First-principles data

O-vacancy defect near the interface of an amorphous SiO2 film on amorphous InGaZnO4, 0.8 Å into the amorphous InGaZnO4 from interface 1, total charge +2, reaction: among the atoms of H in the O vacancy + H on a nearby anion, a step that breaks In-O, Zn-O, Zn-O, O-H and Si-H and forms Ga-O, In-O, Zn-O, O-H and Si-H by HSE06 + transition-state theory with a kT/h prefactor (remark: one path at one site in one model; a more direct path may be much lower; an end point may not be fully relaxed; may include a change elsewhere in the stack; more than one step, with one saddle converged; not checked against measurements) -> log10 kr (s⁻¹, ZPE-corrected, T = 125 °C) 1.0, log10 kr (s⁻¹, ZPE-corrected, T = 400 °C) 6.1
threefold-coordinated Si atom with one dangling bond and three O neighbours, near the interface between SiO2 and Si0.75Ge0.25(110) strained to the Si lattice, 4.3 Å into the amorphous SiO2 from interface 2, total charge 0, reaction: Si• + H2O → Si-OH + H by r2SCAN + transition-state theory with a kT/h prefactor (remark: one path at one site in one model; an end point may not be fully relaxed; not checked against measurements) -> log10 kr (s⁻¹, ZPE-corrected, T = 125 °C) 0.0, log10 kr (s⁻¹, ZPE-corrected, T = 400 °C) 5.5
Si dangling bond (backed by three N) near the interface of SiO2 on Si3N4, 2.0 Å into the amorphous Si3N4 from interface 1, total charge 0, reaction: Si-H → bare Si + H on a nearby anion by HSE06 + transition-state theory with a kT/h prefactor (remark: one path at one site in one model; the products have a lower arrangement; not checked against measurements) -> log10 kr (s⁻¹, ZPE-corrected, T = 125 °C) -3.9, log10 kr (s⁻¹, ZPE-corrected, T = 400 °C) 3.2
O-vacancy defect near the interface of an amorphous HfO2 film on amorphous In3GaZn2O8, 1.4 Å into the amorphous HfO2 from interface 2, total charge +2, reaction: H in the O vacancy + H on a nearby anion → the vacancy + H2 by HSE06 + transition-state theory with a kT/h prefactor (remark: one path at one site in one model; the H2 is bound to the site; an end point may not be fully relaxed; may include a change elsewhere in the stack; not checked against measurements) -> log10 kr (s⁻¹, ZPE-corrected, T = 125 °C) 9.0, log10 kr (s⁻¹, ZPE-corrected, T = 400 °C) 10.8
O-vacancy defect near the interface of an amorphous ZrO2 film on amorphous Al2O3, 0.9 Å into the amorphous Al2O3 from interface 1, total charge +1, reaction: H in the O vacancy → the vacancy + H on a nearby anion by HISS + transition-state theory with a kT/h prefactor (remark: one path at one site in one model; the products have a lower arrangement; not checked against measurements) -> log10 kr (s⁻¹, ZPE-corrected, T = 125 °C) 6.0, log10 kr (s⁻¹, ZPE-corrected, T = 400 °C) 9.0
an O vacancy near the interface of amorphous HfO2 on amorphous In2O3, 0.5 Å into the amorphous In2O3 from interface 2, total charge +1, reaction: H in the O vacancy → the vacancy + H on a nearby anion by HSE06 + transition-state theory with a kT/h prefactor (remark: one path at one site in one model; an end point may not be fully relaxed; may include a change elsewhere in the stack; the products have a lower arrangement; not checked against measurements) -> log10 kr (s⁻¹, ZPE-corrected, T = 125 °C) 6.0, log10 kr (s⁻¹, ZPE-corrected, T = 400 °C) 9.0
V_O near the interface of m-HfO2 (001) over amorphous SiO2, 6.0 Å into the amorphous SiO2 from interface 1, total charge 0, reaction: Si-Si + a free H atom → Si• + H-Si, or a bridge of H by r2SCAN+rVV10 + transition-state theory with a kT/h prefactor (remark: one path at one site in one model; not checked against measurements) -> log10 kr (s⁻¹, ZPE-corrected, T = 125 °C) 6.0, log10 kr (s⁻¹, ZPE-corrected, T = 400 °C) 9.1
oxygen vacancy (V_O) in the vicinity of the Al2O3/GaN(0001) interface, 2.7 Å into the amorphous Al2O3 from interface 1, the Ga face, (0001), of GaN against Al2O3, total charge 0, reaction: the O vacancy + H2 → 2 H on its cations by r2SCAN+rVV10 + transition-state theory with a kT/h prefactor (remark: one path at one site in one model; not checked against measurements) -> log10 kr (s⁻¹, ZPE-corrected, T = 125 °C) -8.3, log10 kr (s⁻¹, ZPE-corrected, T = 400 °C) 0.6
unsaturated bond on a Si atom bonded to three N atoms, close to the interface of Si3N4 on the polar faces of GaN, 1.0 Å into the amorphous Si3N4 from interface 2, the N face, (000-1), of GaN against Si3N4, total charge 0, reaction: Si• + H2 → Si-H + H by LC-ωPBE + transition-state theory with a kT/h prefactor (remark: one path at one site in one model; the products have a lower arrangement; not checked against measurements) -> log10 kr (s⁻¹, ZPE-corrected, T = 125 °C) 10.9, log10 kr (s⁻¹, ZPE-corrected, T = 400 °C) 11.9
regular Ge-Ge bonding site near the interface of Ge(001) with GeO2, 1.1 Å into the Ge from interface 1, total charge +1, reaction: Ge-H-Ge → Ge-Ge + H on a nearby anion by r2SCAN + transition-state theory with a kT/h prefactor (remark: one path at one site in one model; more than one step, with one saddle converged; the products have a lower arrangement; not checked against measurements) -> log10 kr (s⁻¹, ZPE-corrected, T = 125 °C) -1.8, log10 kr (s⁻¹, ZPE-corrected, T = 400 °C) 4.4
O-vacancy defect near the interface of an amorphous Al2O3 film on amorphous InGa3Zn2O8, 1.3 Å into the amorphous Al2O3 from interface 2, total charge 0, reaction: the O vacancy + H2 → 2 H on its cations by r2SCAN+rVV10 + transition-state theory with a kT/h prefactor (remark: one path at one site in one model; not checked against measurements) -> log10 kr (s⁻¹, ZPE-corrected, T = 125 °C) -5.7, log10 kr (s⁻¹, ZPE-corrected, T = 400 °C) 2.1
O-vacancy defect near the interface of an amorphous Al2O3 film on amorphous InGaZnO4, 2.5 Å into the amorphous InGaZnO4 from interface 2, total charge +2, reaction: H in the O vacancy + H on a nearby anion → the vacancy + H2 by HSE06 + transition-state theory with a kT/h prefactor (remark: one path at one site in one model; an end point may not be fully relaxed; not checked against measurements) -> log10 kr (s⁻¹, ZPE-corrected, T = 125 °C) 3.7, log10 kr (s⁻¹, ZPE-corrected, T = 400 °C) 7.7
trivalent silicon defect (neighbors: 2 Ge + 1 O) near the interface of Si-lattice-matched strained Si0.75Ge0.25(001) with a HfO2-on-SiO2 dielectric, 0.4 Å into the Si0.75Ge0.25 from interface 4, the lower (001) face of Si0.75Ge0.25 against SiO2, total charge 0, reaction: among the atoms of Si-H + HCl, a step that breaks Si-H, O-H and Hf-Cl and forms Si-Cl and H-H by RPBE + transition-state theory with a kT/h prefactor (remark: one path at one site in one model; a more direct path may be much lower; the products have a lower arrangement; not checked against measurements) -> log10 kr (s⁻¹, ZPE-corrected, T = 125 °C) 2.3, log10 kr (s⁻¹, ZPE-corrected, T = 400 °C) 6.9
N(Si)2 dangling-bond defect near the Si(001)/Si2N2O interface, 0.9 Å into the amorphous Si2N2O from interface 1, total charge 0, reaction: N-H → bare N + H in a nearby bond by HSE06 + transition-state theory with a kT/h prefactor (remark: one path at one site in one model; the atom ends bonded to another, not bare; the bonds that change differ from those named; not checked against measurements) -> log10 kr (s⁻¹, ZPE-corrected, T = 125 °C) -12.3, log10 kr (s⁻¹, ZPE-corrected, T = 400 °C) -1.8
a regular Al-O bond near the interface of Al2O3 on cation-terminated In0.5Ga0.5As(001), 1.3 Å into the amorphous Al2O3 from interface 1, the upper cation-terminated (001) face of In0.5Ga0.5As against Al2O3, total charge 0, reaction: among the atoms of Al-O + H2, a step that breaks Ga-O, O-Al, O-Al and H-H and forms Ga-H, In-O and O-H by HISS + transition-state theory with a kT/h prefactor (remark: one path at one site in one model; a more direct path may be much lower; not checked against measurements) -> log10 kr (s⁻¹, ZPE-corrected, T = 125 °C) 0.7, log10 kr (s⁻¹, ZPE-corrected, T = 400 °C) 5.9
oxygen atom at a regular site near the amorphous Al2O3/amorphous InGaZn4O7 interface, 1.3 Å into the amorphous Al2O3 from interface 2, total charge +1, reaction: O-H → H on another O, sought towards the channel's middle by HSE06 + transition-state theory with a kT/h prefactor (remark: one path at one site in one model; the products have a lower arrangement; not checked against measurements) -> log10 kr (s⁻¹, ZPE-corrected, T = 125 °C) 10.5, log10 kr (s⁻¹, ZPE-corrected, T = 400 °C) 11.7